crystal  space group  case  functional  ²⁷Al nuclear quadrupole coupling constant (NQCC) [MHz]  electric field gradient asymmetry parameter  net unpaired spin inside the atomic Voronoi polyhedron [electrons]  spin-up minus spin-down s occupation in the atom's PAW sphere [electrons]  atomic p spin population ρ<sub>p</sub> (PAW sphere) [electrons]  d-projected spin magnetization within the atom's PAW sphere [electrons]
wurtzite AlN  P63mc  S on N's site next to a vacancy of N, charge +1, spin 1/2, about C1 symmetry, nucleus: Al with 3 N at 1.87 to 1.91 Å, 3.11 Å from the atom with the most spin  HSE06 hybrid DFT  8.33  0.46  0.146  0.020  0.029  0.005